crystal  symmetry  case  functional  result
HgIn₄As₄Se  R3m, #160  strained +1.5% in shear between [0001] and [11̄00]  DFT (r2SCAN)  mean distance to the nearest neighbour 2.623 Å; shortest distance from As to its first shell of neighbours 2.572 Å; longest distance from As to its first shell of neighbours 2.657 Å
Ba3Y4O9  R3  +2.4% biaxial strain in the (0001) plane, other dimensions held  DFT (PBEsol)  mean distance to the nearest neighbour 2.330 Å; shortest distance from Y to its first shell of neighbours 2.221 Å; longest distance from Y to its first shell of neighbours 2.473 Å
In₂Al₅As₄Bi₃  R3m, #160  same cell size and shape as In₂Al₅As₄Sb₃  DFT (r2SCAN)  mean distance to the nearest neighbour 2.535 Å; mean distance from the Bi site to its 4 nearest neighbours 2.718 Å
TiBi2Sb  Cmc21  on the lattice of HfBi2Sb  DFT (r2SCAN)  mean distance to the nearest neighbour 3.017 Å; mean distance from the Ti site to its 9 nearest neighbours 3.084 Å
dipotassium monoxide  -  2D form  DFT (r2SCAN)  mean distance to the nearest neighbour 2.630 Å; height between the outermost atoms 2.267 Å; lattice constant a 4.111 Å; mean distance from the K site to its 3 nearest neighbours 2.630 Å
Sc5SbTe4  Immm  on the lattice of Sc5AsTe4  DFT (r2SCAN)  mean distance to the nearest neighbour 2.883 Å; mean distance from the Sb site to its 6 nearest neighbours 2.870 Å
Li₂CdSiS₂Se₂  Cc, #9  +1.5% biaxial (001) strain at constant perpendicular cell length  DFT (r2SCAN)  mean distance to the nearest neighbour 2.310 Å; shortest distance from Li to its first shell of neighbours 2.413 Å; longest distance from Li to its first shell of neighbours 2.596 Å
Zr2SiC  P63/mmc  on the lattice of Nb2SiC  DFT (r2SCAN)  mean distance to the nearest neighbour 2.332 Å; mean distance from the Zr site to its 3 nearest neighbours 2.233 Å
Li₂MgCl₄  Cmmm, #65  same cell size and shape as Li₂MgBr₄  hybrid DFT (HSE06)  mean distance to the nearest neighbour 2.597 Å; mean distance from the Cl site to its first shell of neighbours 2.691 Å
In₆PBi₂Sb₃  Cm, #8  ε = +3% along [001], all other strain components zero  DFT (r2SCAN)  mean distance to the nearest neighbour 2.786 Å; shortest distance from Sb to its first shell of neighbours 2.823 Å; longest distance from Sb to its first shell of neighbours 2.978 Å
RbYS₂  R3̄m, #166  strained +2.4% in shear between [112̄0] and [0001]  DFT (r2SCAN)  mean distance to the nearest neighbour 2.891 Å; shortest distance from Y to its first shell of neighbours 2.762 Å; longest distance from Y to its first shell of neighbours 2.780 Å
Ti₄Ru₃  R3̄, #148  same cell size and shape as Ti₄Co₃  DFT (PBEsol)  mean distance to the nearest neighbour 2.545 Å; mean distance from the Ru site to its 14 nearest neighbours 2.736 Å
indium trifluoride  R3̄c, #167  -3% biaxial (0001) strain at constant perpendicular cell length  DFT (r2SCAN)  mean distance to the nearest neighbour 2.077 Å; shortest distance from F to its first shell of neighbours 2.077 Å; longest distance from F to its first shell of neighbours 2.077 Å
titanyl fluoride  Cmmm, #65  same cell size and shape as NbOF₂  DFT (r2SCAN)  mean distance to the nearest neighbour 1.981 Å; mean distance from the Ti site to its 6 nearest neighbours 2.001 Å
CsFeI2Br  C2/m  spins 120° spiral  DFT (PBEsol)  mean distance to the nearest neighbour 2.743 Å
Ba₄BiI₅  Immm, #71  strained +1.12% in shear between [010] and [001]  DFT (r2SCAN)  mean distance to the nearest neighbour 3.489 Å; shortest distance from Bi to its first shell of neighbours 3.489 Å; longest distance from Bi to its first shell of neighbours 3.595 Å